Calculated properties

[r2SCAN+U] axinite (Ca₂FeAl₂HSi₄BO₁₆): shear modulus = 70.6 GPa, modulus of elasticity in tension = 178 GPa, negative ratio of transverse to axial strain = 0.26, ρ = 3.32 g/cm3, bulk modulus = 123 GPa, universal anisotropy = 0.19 [measured: density 3.3 g/cm³ (axinite)]
[r2SCAN+rVV10] triclinic C₂₀H₂₀N₆O₈Zn in P1̄: shear modulus = 11.3 GPa, modulus of elasticity in tension = 30.1 GPa, negative ratio of transverse to axial strain = 0.33, ρ = 1.86 g/cm3, bulk modulus = 20.1 GPa, universal anisotropy = 9.7
[DFT (r2SCAN)] tetragonal Yb₄As₂O in I4/mmm: shear modulus = 46.3 GPa, modulus of elasticity in tension = 114 GPa, negative ratio of transverse to axial strain = 0.23, ρ = 9.28 g/cm3, bulk modulus = 69.6 GPa, universal anisotropy = 0.24
[r2SCAN+rVV10] triclinic CdC₂O₄·3H₂O in P1̄: shear modulus = 12.8 GPa, modulus of elasticity in tension = 33.9 GPa, negative ratio of transverse to axial strain = 0.32, ρ = 2.83 g/cm3, bulk modulus = 28.9 GPa, universal anisotropy = 2.1
[r2SCAN+rVV10] triclinic TcO₂F₃ in P1̄: shear modulus = 7.1 GPa, modulus of elasticity in tension = 18.8 GPa, negative ratio of transverse to axial strain = 0.31, ρ = 3.72 g/cm3, bulk modulus = 16.6 GPa, universal anisotropy = 2.5
[DFT (r2SCAN)] orthorhombic scandium monogermanide in Cmcm: shear modulus = 63.7 GPa, modulus of elasticity in tension = 157 GPa, negative ratio of transverse to axial strain = 0.23, ρ = 5.12 g/cm3, bulk modulus = 97.5 GPa, universal anisotropy = 0.87
[DFT (r2SCAN)] Y4SnGe2 in I-42d: shear modulus = 41.7 GPa, modulus of elasticity in tension = 104 GPa, negative ratio of transverse to axial strain = 0.24, ρ = 5.63 g/cm3, bulk modulus = 67.7 GPa, universal anisotropy = 0.36
[DFT (r2SCAN)] orthorhombic Hf₃NbRu₄ in Pmmm: shear modulus = 95.3 GPa, modulus of elasticity in tension = 250 GPa, negative ratio of transverse to axial strain = 0.31, ρ = 12.9 g/cm3, bulk modulus = 218 GPa, universal anisotropy = 0.12